First-principles data

arsenopyrite-type RhP2 in P21/c, Si on P's site, site 4e at 0.17 0.12 0.81 by DD-RSH-CAM -> (0/-1) acceptor level above the valence band 0.00 eV, (0/-1) acceptor level below the conduction band 0.56 eV